First-principles data

a-InGaZnO₄ cooled at a rate of 270 × 10¹² K/s, O atom (bonded to 1 In, 2 Ga and 1 Zn; 3.08 Å from the defect) at an O vacancy (charge 0; the missing O was bonded to 2 In and 1 Ga; nearest metals Ga at 1.6 Å, In at 1.7 Å, In at 2.5 Å, In at 3.5 Å and In at 3.5 Å)
functional: LAK on r2SCAN geometries
remark: such values missed their lab check; a learned potential made the glass
C_Q (e²qQ/h) of ¹⁷O: -0.62 MHz